DFT results

With r2SCAN+rVV10, we obtain for ordered Cs0.5Na0.5SnI3 (space group R3, #146) an enthalpy of formation of -0.93 eV per atom. With r2SCAN, we obtain for MoPt2-type VPt2 (space group Immm, #71) a CIELAB lightness L* of 83, a CIELAB a* of 1, a CIELAB b* of -2 and a chroma in the CIE L*a*b* colour space of 3. With r2SCAN, we obtain for ErNiGe (space group Pnma, #62) a magnitude of CQ(Ge) of 31.4 MHz and a highest Ge NQR frequency of 5.21 MHz. With r2SCAN+rVV10, we obtain for NiCoTe2 (space group P-4m2, #115) a max. atomic-sphere spin moment ms of 1.64 Bohr magnetons. Calculations on Y2CrPt3Ge4 (space group P-4m2) with r2SCAN yield a 4d orbital population per Y atom (occupied states) of 2.0, a barycentre of the filled part of the Y 4d band referenced to the Fermi energy of -2.76 eV, a 3d orbital population per Cr atom (occupied states) of 5.0, a barycentre of the filled part of the Cr 3d band referenced to the Fermi energy of -2.16 eV, a 5d orbital population per Pt atom (occupied states) of 8.9 and a barycentre of the filled part of the Pt 5d band referenced to the Fermi energy of -4.16 eV. With r2SCAN, we obtain for hexagonal diamond tin (space group P63/mmc, #194) an interband imaginary permittivity ε″ at 3 eV of 21 and an interband imaginary permittivity ε″ at 5 eV of 6.7. Calculations on NbCoPt2 (space group P4/mmm, #123) with r2SCAN yield a real part of the dielectric constant at a wavelength of 633 nm of 9.0 and an imaginary part of the dielectric constant at a wavelength of 633 nm of 34. With r2SCAN+U shifted to the HSE06 gap, we obtain for Li3CuNi2O6 (space group C2/m, #12) a theoretical E_onset − Eg of 0.27 eV, a direct absorption edge (α = 10 μm⁻¹) of 2.45 eV, a linear absorption coefficient (direct transitions, 589 nm) of 0.00 per μm and an ideal PCE at 0.5 μm absorber thickness (direct transitions only) of 13.3 %. Calculations on Cs2Cu2ZrSe4 (space group C222, #21) with r2SCAN+rVV10 yield a m*_DOS (electrons) of 0.66 m0, a conduction band effective density of states Nc at room temperature of 1.4e+19 cm⁻³, a gap to the next-higher conduction band of 0.45 eV, an effective mass (holes) of 3.1 m0, a density-of-states mass md* for holes of 5.4 m0 and a hole effective density of states (Nv) at room temperature of 3.1e+20 cm⁻³. With r2SCAN, we obtain for CaIr6Ge3Si (space group P-6m2) a DOS(EF) (with SOC) of 0.32 per eV per atom. Calculations on spinel cobalt(II,III) oxide with r2SCAN+U yield a K/G of 2.48, a longitudinal wave speed cL of 7.47 km s⁻¹, a vt of 3.83 km s⁻¹, an average acoustic velocity of 4.29 km s⁻¹, a ΘD of 604 K and a minimum lattice thermal conductivity of 1.9 W/(m·K). As measured, it has a Debye temperature of 525 K (298 K, diffraction, neutron temperature factor). Calculations on AgInHfS4 (space group Imma) with r2SCAN yield a C11 of 125 GPa, a C12 of 42.2 GPa, a C13 of 57.6 GPa, a C22 of 111 GPa, a C23 of 66.5 GPa and a C33 of 91.6 GPa.